Calculated properties

Calculations on Sr$_3$CaSe$_8$ in P2 with PET-OMat-S (machine-learned potential) yield a G$_{VRH}$ of 13.84 GPa, a VRH-averaged elastic modulus E of 36.37 GPa, an ω$_{max}$(Γ) of the simulation cell of 233.8 cm⁻¹, a mixing energy relative to SrSe$_2$ and CaSe$_2$ in the C2/c structure of 3.699 meV/atom, a Hill-averaged Poisson ratio of 0.313 and a polycrystalline longitudinal sound velocity of 3.394 km/s.
With MACE-MPA-0 (machine-learned potential), we obtain for HfTi$_2$O in Cmmm a G$_{VRH}$ of 82.58 GPa, a VRH-averaged elastic modulus E of 214.0 GPa, a Hill-averaged Poisson ratio of 0.296, a polycrystalline longitudinal sound velocity of 5.879 km/s, a v$_t$ (polycrystal) of 3.167 km/s and an elastic Debye temperature θ$_D$ of 430.4 K.
With PET-OMat-S (machine-learned potential), we obtain for K$_6$H$_4$IBr in C2/m a G$_{VRH}$ of 7.82 GPa, a VRH-averaged elastic modulus E of 19.16 GPa, a Hill-averaged Poisson ratio of 0.226, a polycrystalline longitudinal sound velocity of 3.257 km/s, a v$_t$ (polycrystal) of 1.938 km/s and an elastic Debye temperature θ$_D$ of 206.4 K.
With PET-OMat-S (machine-learned potential), we obtain for WPt2Ni in Pmmm a G$_{VRH}$ of 107.9 GPa, a VRH-averaged elastic modulus E of 282.9 GPa, a Hill-averaged Poisson ratio of 0.311, a polycrystalline longitudinal sound velocity of 4.651 km/s, a v$_t$ (polycrystal) of 2.435 km/s and an elastic Debye temperature θ$_D$ of 333.1 K.
With PET-MAD-S 1.6+D3(BJ) (machine-learned potential), we obtain for Sr4Au2AsP in P2/m a G$_{VRH}$ of 19.95 GPa, a VRH-averaged elastic modulus E of 49.60 GPa, a Hill-averaged Poisson ratio of 0.243, a polycrystalline longitudinal sound velocity of 3.232 km/s, a v$_t$ (polycrystal) of 1.883 km/s and an elastic Debye temperature θ$_D$ of 197.2 K.
With PET-OMat-S (machine-learned potential), we obtain for AgYPd2 in P4/mmm a G$_{VRH}$ of 31.52 GPa, a VRH-averaged elastic modulus E of 85.34 GPa, a C11 of 117.0 GPa, a C12 of 100.6 GPa, a C13 of 67.82 GPa and a C33 of 170.1 GPa.
With PET-MAD-S 1.6 (machine-learned potential), we obtain for CaTiGa in P4/nmm a G$_{VRH}$ of 36.31 GPa, a VRH-averaged elastic modulus E of 91.51 GPa, a C11 of 121.5 GPa, a C12 of 21.63 GPa, a C13 of 48.66 GPa and a C33 of 91.73 GPa.
With DFT (PBEsol), we obtain for Ga$_4$C$_3$ in R$\bar{3}$m a G$_{VRH}$ of 102.3 GPa, a VRH-averaged elastic modulus E of 249.3 GPa, a C11 of 323.2 GPa, a C12 of 108.3 GPa and a C13 of 55.88 GPa.
With HSEsol, we obtain for Al$_2$Ga$_2$TiO$_8$ in C2/m a G$_{VRH}$ of 91.94 GPa, a VRH-averaged elastic modulus E of 237.8 GPa, an ω$_{max}$(Γ) of the simulation cell of 895.1 cm⁻¹, a mixing energy relative to Ga$_4$TiO$_8$ and Al$_4$TiO$_8$ in the C2/m structure of 11.71 meV/atom, a Hill-averaged Poisson ratio of 0.293 and a polycrystalline longitudinal sound velocity of 8.371 km/s.
With DFT (PBEsol), we obtain for MgTiIrAl in F$\bar{4}$3m a G$_{VRH}$ of 76.73 GPa, a VRH-averaged elastic modulus E of 198.4 GPa, a C11 of 209.8 GPa, a C12 of 134.2 GPa and a C44 of 122.8 GPa.
Calculations on MgLaAg$_2$ in R$\bar{3}$m with PET-OMAD-S (machine-learned potential) yield a G$_{VRH}$ of 18.13 GPa, a VRH-averaged elastic modulus E of 48.77 GPa, a C11 of 84.00 GPa, a C12 of 44.71 GPa, a C13 of 37.14 GPa and a C33 of 70.06 GPa.
With DFT (PBEsol), we obtain for ZnPbP$_2$ in I$\bar{4}$2d a G$_{VRH}$ of 33.68 GPa, a VRH-averaged elastic modulus E of 86.02 GPa, a C11 of 92.51 GPa, a C12 of 50.05 GPa, a C13 of 49.26 GPa and a C33 of 95.96 GPa.
With SevenNet-0 (machine-learned potential), we obtain for Zn$_2$Hg$_4$TeSe$_5$ in Cm a G$_{VRH}$ of 11.56 GPa, a VRH-averaged elastic modulus E of 31.82 GPa, an ω$_{max}$(Γ) of the simulation cell of 178.4 cm⁻¹, a Hill-averaged Poisson ratio of 0.377, a polycrystalline longitudinal sound velocity of 2.917 km/s and a v$_t$ (polycrystal) of 1.297 km/s.
Calculations on AlZr3Ti2 in P4/mmm with PET-OMat-S (machine-learned potential) yield a G$_{VRH}$ of 33.59 GPa, a VRH-averaged elastic modulus E of 89.75 GPa, a C11 of 133.8 GPa, a C12 of 63.90 GPa, a C13 of 79.50 GPa and a C33 of 109.0 GPa.
With DFT (PBEsol), we obtain for antiperovskite Sr$_3$NSb in Pm$\bar{3}$m a G$_{VRH}$ of 41.36 GPa, a VRH-averaged elastic modulus E of 97.42 GPa, a C11 of 111.1 GPa, a C12 of 20.02 GPa, a C44 of 38.80 GPa and a Hill-averaged Poisson ratio of 0.178.
With MACE-MPA-0 (machine-learned potential), we obtain for Sc2Zr2Cd in I4/mmm a G$_{VRH}$ of 33.76 GPa, a VRH-averaged elastic modulus E of 86.73 GPa, a C11 of 117.4 GPa, a C12 of 19.85 GPa, a C13 of 59.84 GPa and a C33 of 93.03 GPa.
With SevenNet-l3i5+D3(BJ) (machine-learned potential), we obtain for CsRbLi$_2$Zn$_2$O$_4$ in C222 a G$_{VRH}$ of 26.48 GPa, a VRH-averaged elastic modulus E of 68.26 GPa, an ω$_{max}$(Γ) of the simulation cell of 544.4 cm⁻¹, a Hill-averaged Poisson ratio of 0.289, a polycrystalline longitudinal sound velocity of 4.294 km/s and a v$_t$ (polycrystal) of 2.340 km/s.
Calculations on BaCdAsH in P4/nmm with r2SCAN meta-GGA yield a G$_{VRH}$ of 25.19 GPa, a VRH-averaged elastic modulus E of 62.46 GPa, a C11 of 97.85 GPa, a C12 of 17.75 GPa and a C13 of 27.15 GPa.
With DFT (PBEsol), we obtain for MoW$_3$O$_8$ in Pm$\bar{3}$m a G$_{VRH}$ of 171.5 GPa, a VRH-averaged elastic modulus E of 433.8 GPa, an ω$_{max}$(Γ) of the simulation cell of 667.5 cm⁻¹, a largest local spin magnetic moment μ$_{spin}$ of 1.470 μB, a Hill-averaged Poisson ratio of 0.264 and a polycrystalline longitudinal sound velocity of 7.019 km/s.
Calculations on BaSrCu$_4$ in P6/mmm with PET-OMat-S (machine-learned potential) yield a G$_{VRH}$ of 19.81 GPa, a VRH-averaged elastic modulus E of 51.03 GPa, a C11 of 71.14 GPa, a C12 of 35.28 GPa, a C13 of 24.38 GPa and a C33 of 55.88 GPa.
With PET-OMat-S (machine-learned potential), we obtain for Zr$_3$IrRhNiAl$_3$ in P$\bar{6}$ a G$_{VRH}$ of 50.88 GPa, a VRH-averaged elastic modulus E of 136.5 GPa, a C11 of 208.2 GPa, a C12 of 90.41 GPa, a C13 of 132.9 GPa and a C33 of 161.9 GPa.
Calculations on Zn2SnTe3Se in Cm with DFT (PBEsol) yield a G$_{VRH}$ of 19.25 GPa, a VRH-averaged elastic modulus E of 49.10 GPa, an ω$_{max}$(Γ) of the simulation cell of 205.5 cm⁻¹, a mixing energy relative to Zn$_2$SnSe$_4$ and Zn$_2$SnTe$_4$ in the P$\bar{4}$2m structure of 10.15 meV/atom, a Hill-averaged Poisson ratio of 0.276 and a polycrystalline longitudinal sound velocity of 3.293 km/s.
With PET-OMAD-S (machine-learned potential), we obtain for TiIr$_3$ in R$\bar{3}$m a G$_{VRH}$ of 182.4 GPa, a VRH-averaged elastic modulus E of 453.9 GPa, a C11 of 467.8 GPa, a C12 of 209.2 GPa, a C44 of 229.8 GPa and a Hill-averaged Poisson ratio of 0.244.
With rVV10, we obtain for H$_2$AlCoO$_4$ in Cm a G$_{VRH}$ of 70.67 GPa, a VRH-averaged elastic modulus E of 175.1 GPa, an ω$_{max}$(Γ) of the simulation cell of 3142 cm⁻¹, a mixing energy relative to HCoO$_2$ and HAlO$_2$ in the Cmc21 structure of 2.526 meV/atom and a Hill-averaged Poisson ratio of 0.239.
Calculations on RbKSe in P42/mmc with PET-OMAD-S+D3(BJ) (machine-learned potential) yield a G$_{VRH}$ of 6.32 GPa, a VRH-averaged elastic modulus E of 17.18 GPa, a C11 of 28.44 GPa, a C12 of 16.70 GPa, a C13 of 15.52 GPa and a C33 of 30.03 GPa.
Calculations on TiPdSi in P-62m with MACE-MPA-0 (machine-learned potential) yield a G$_{VRH}$ of 68.57 GPa, a VRH-averaged elastic modulus E of 178.7 GPa, a C11 of 222.9 GPa, a C12 of 87.92 GPa, a C13 of 134.5 GPa and a C33 of 207.0 GPa.
With MACE-MPA-0 (machine-learned potential), we obtain for Cd$_4$SSe$_2$Te in Pmm2 a G$_{VRH}$ of 13.48 GPa, a VRH-averaged elastic modulus E of 36.40 GPa, a Hill-averaged Poisson ratio of 0.350, a polycrystalline longitudinal sound velocity of 3.354 km/s, a v$_t$ (polycrystal) of 1.612 km/s and an elastic Debye temperature θ$_D$ of 172.3 K.
With PET-OMAD-S (machine-learned potential), we obtain for RbNaSc$_2$S$_4$ in P$\bar{6}$m2 a G$_{VRH}$ of 30.26 GPa, a VRH-averaged elastic modulus E of 76.07 GPa, a C11 of 100.6 GPa, a C12 of 30.49 GPa, a C13 of 27.71 GPa and a C33 of 96.20 GPa.
With PET-OMat-S (machine-learned potential), we obtain for Ti$_6$GaAs$_2$ in P$\bar{6}$2m a G$_{VRH}$ of 65.89 GPa, a VRH-averaged elastic modulus E of 169.3 GPa, a C11 of 228.6 GPa, a C12 of 97.93 GPa, a C13 of 91.00 GPa and a C33 of 174.0 GPa.
Calculations on ZrAuPb in P-6m2 with PET-OMAD-S (machine-learned potential) yield a G$_{VRH}$ of 29.59 GPa, a VRH-averaged elastic modulus E of 81.06 GPa, a C11 of 163.0 GPa, a C12 of 117.8 GPa, a C13 of 74.91 GPa and a C33 of 112.8 GPa.
Calculations on BaIrAs$_2$ in R$\bar{3}$m with SevenNet-0 (machine-learned potential) (remark: doubtful: it relaxed to a cell whose proportions differ from the given one's by over 8%) yield a G$_{VRH}$ of 12.92 GPa, a VRH-averaged elastic modulus E of 36.86 GPa, a C11 of 136.0 GPa, a C12 of 100.3 GPa, a C13 of 57.92 GPa and a C33 of 89.05 GPa.
Calculations on Nb5Ir in Cmmm with SevenNet-l3i5 (machine-learned potential) yield a G$_{VRH}$ of 29.90 GPa, a VRH-averaged elastic modulus E of 85.50 GPa, a Hill-averaged Poisson ratio of 0.430, a polycrystalline longitudinal sound velocity of 4.867 km/s, a v$_t$ (polycrystal) of 1.706 km/s and an elastic Debye temperature θ$_D$ of 221.6 K.